Rh₃InPbS₂ (R-3m), positive charge carriers (holes)
functional: HSE06 + spin-orbit coupling
Seebeck coefficient α for a doping density of 1e+18/cm³ at 300 K: -18 μV/K
Seebeck coefficient α for a doping density of 1e+19/cm³ at 300 K: -17 μV/K
Seebeck coefficient α for a doping density of 1e+20/cm³ at 300 K: -16 μV/K
Seebeck coefficient α for a doping density of 1e+21/cm³ at 300 K: 16 μV/K

SrSi2-type barium disilicide, positive charge carriers (holes)
functional: HSE06 + spin-orbit coupling
Seebeck coefficient α for a doping density of 1e+18/cm³ at 300 K: 452 μV/K
Seebeck coefficient α for a doping density of 1e+19/cm³ at 300 K: 261 μV/K
Seebeck coefficient α for a doping density of 1e+20/cm³ at 300 K: 107 μV/K
Seebeck coefficient α for a doping density of 1e+21/cm³ at 300 K: 19 μV/K

ZnGeAsP (R3m), holes
functional: r²SCAN + spin-orbit coupling
remark: The undoped crystal's own electrons and holes change the coefficient by 10 μV/K or more up to 10²⁰ per cm³ at 300 K, up to 10²⁰ at 600 K and up to 10²⁰ at 900 K, and the second set's often at heavier doping and lower temperature too. Those values, of which some even have their sign reversed, hang on the overlap, and on giving electrons and holes the same relaxation time. r2SCAN can close a real gap. HSE06 gives these bands a gap of 0.04 eV
Seebeck coefficient α for a doping density of 1e+18/cm³ at 300 K: -72 μV/K
Seebeck coefficient α for a doping density of 1e+19/cm³ at 300 K: -42 μV/K
Seebeck coefficient α for a doping density of 1e+20/cm³ at 300 K: 94 μV/K
Seebeck coefficient α for a doping density of 1e+21/cm³ at 300 K: 31 μV/K

Ag₃TaTe₄ (P-43m), n-type carriers
functional: HSE06 + spin-orbit coupling
Seebeck coefficient α for a doping density of 1e+18/cm³ at 300 K: -621 μV/K
Seebeck coefficient α for a doping density of 1e+19/cm³ at 300 K: -423 μV/K
Seebeck coefficient α for a doping density of 1e+20/cm³ at 300 K: -230 μV/K
Seebeck coefficient α for a doping density of 1e+21/cm³ at 300 K: -68 μV/K

Ba₃YScS₆ (R-3c), n-type carriers
functional: r²SCAN + spin-orbit coupling
Seebeck coefficient α for a doping density of 1e+18/cm³ at 300 K: -668 μV/K
Seebeck coefficient α for a doping density of 1e+19/cm³ at 300 K: -470 μV/K
Seebeck coefficient α for a doping density of 1e+20/cm³ at 300 K: -271 μV/K
Seebeck coefficient α for a doping density of 1e+21/cm³ at 300 K: -70 μV/K

Mg6Bi2PN (Fm-3m), electrons
functional: HSE06 + spin-orbit coupling
Seebeck coefficient α for a doping density of 1e+18/cm³ at 300 K: -340 μV/K
Seebeck coefficient α for a doping density of 1e+19/cm³ at 300 K: -205 μV/K
Seebeck coefficient α for a doping density of 1e+20/cm³ at 300 K: -76 μV/K

MgZn2As2 (P-3m1), holes
functional: HSE06 + spin-orbit coupling
Seebeck coefficient α for a doping density of 1e+18/cm³ at 300 K: 476 μV/K
Seebeck coefficient α for a doping density of 1e+19/cm³ at 300 K: 284 μV/K
Seebeck coefficient α for a doping density of 1e+20/cm³ at 300 K: 114 μV/K
Seebeck coefficient α for a doping density of 1e+21/cm³ at 300 K: 40 μV/K

SrGa4O7 (C2/c), electrons
functional: r²SCAN + spin-orbit coupling
Seebeck coefficient α for a doping density of 1e+18/cm³ at 300 K: -366 μV/K
Seebeck coefficient α for a doping density of 1e+19/cm³ at 300 K: -179 μV/K
Seebeck coefficient α for a doping density of 1e+20/cm³ at 300 K: -52 μV/K

cubic sodium antimonide (Fm-3m), n-type carriers
functional: HSE06 + spin-orbit coupling
Seebeck coefficient α for a doping density of 1e+18/cm³ at 300 K: -250 μV/K
Seebeck coefficient α for a doping density of 1e+19/cm³ at 300 K: -156 μV/K
Seebeck coefficient α for a doping density of 1e+20/cm³ at 300 K: -75 μV/K

CaSn₂O₄ (Imma), n-type carriers
functional: HSE06 + spin-orbit coupling
Seebeck coefficient α for a doping density of 1e+18/cm³ at 300 K: -435 μV/K
Seebeck coefficient α for a doping density of 1e+19/cm³ at 300 K: -245 μV/K
Seebeck coefficient α for a doping density of 1e+20/cm³ at 300 K: -120 μV/K
Seebeck coefficient α for a doping density of 1e+21/cm³ at 300 K: -46 μV/K

AgTaO(SeO₃)₂ (Cmcm), n-type carriers
functional: r²SCAN + spin-orbit coupling
Seebeck coefficient α for a doping density of 1e+18/cm³ at 300 K: -640 μV/K
Seebeck coefficient α for a doping density of 1e+19/cm³ at 300 K: -442 μV/K
Seebeck coefficient α for a doping density of 1e+20/cm³ at 300 K: -248 μV/K
Seebeck coefficient α for a doping density of 1e+21/cm³ at 300 K: -72 μV/K

BaSc2(SeO3)4 (P-1), electrons
functional: r²SCAN + spin-orbit coupling
Seebeck coefficient α for a doping density of 1e+18/cm³ at 300 K: -690 μV/K
Seebeck coefficient α for a doping density of 1e+19/cm³ at 300 K: -492 μV/K
Seebeck coefficient α for a doping density of 1e+20/cm³ at 300 K: -298 μV/K
Seebeck coefficient α for a doping density of 1e+21/cm³ at 300 K: -118 μV/K